compound  space group  case  functional  calculated largest Eg near the Fermi energy [eV]  calculated highest occupied to lowest unoccupied eigenvalue gap [eV]
Pb3CdS2Te2  No. 6  Na(Cd) defect, 1 out of 4  HSE  0.910  0.000